According to GFN1-xTB (tight binding), GeSi7 (space group No. 115) has a calculated widest gap near the Fermi level of 0.435 eV and a calculated gap between filled and empty levels of 0.435 eV.

At the mTASK level, lead on the scandium site (PbSc) in Sc4C3 (space group No. 220) (1 in 16) shows a net spin moment of the cell of 1 μB and a largest spin moment on one atom of 0.107 μB.

At the r²SCAN level, WRuCoSi3 (space group No. 25) shows a lattice constant a of 3.877 Å, a lattice constant b of 3.943 Å, a lattice constant c of 5.730 Å, a density of 8.117 g/cm³, a mean distance to the nearest neighbour of 2.384 Å and a mean distance from Co to its 8 nearest neighbours of 2.372 Å.

According to HSE06, TiNb4C4 (space group No. 87) has a density of states within about 0.2 eV of the Fermi level of 0.346 states/eV per atom.

At the LDA level, a (001)-oriented Nb4Au surface (space group No. 12) (5.4 Å film) shows a density of states within about 0.2 eV of the Fermi level of 1.226 states/eV per atom.

According to r²SCAN, a (110) film of Sc2PdCu2 (about 12 Å thick (on the ordered crystal's own axes), with Ni for the outermost Cu) has a density of states within about 0.2 eV of the Fermi level of 0.521 states/eV per atom.

According to PBEsol, the (10-11) surface of Hf5N4 (space group R-3m) (5.5 Å film) has a work function of 3.96 eV.

At the HSE06 level, titanium on the tantalum site (TiTa) (next to 2 Ir and 6 W) in Ta4W3Ir (space group No. 47) (1 in 16) shows a density of states within about 0.4 eV of the Fermi level of 0.429 states/eV per atom.

According to HSE06, a (100)-oriented MgAuZn2 surface (space group No. 119) (12.2 Å film) has a density of states within about 0.2 eV of the Fermi level of 0.230 states/eV per atom.

At the HSE06 level, a neutral Cr vacancy in CaCr2B6 (space group Immm) (27-atom cell) shows a density of states within about 0.4 eV of the Fermi level of 0.246 states/eV per atom.

According to HSE12s, a (010) film of MgZrNi2 (about 10 Å thick (on the ordered crystal's own axes)) has a work function of 3.75 eV.

At the HSE06 level, a (001) film of Ir2O2F3 (about 11 Å thick (on the ordered crystal's own axes)) (remark: doubtful: the cells may be in different spin or electronic states, so their differences needn't come from the stated change) shows a density of states within about 0.2 eV of the Fermi level of 0.258 states/eV per atom.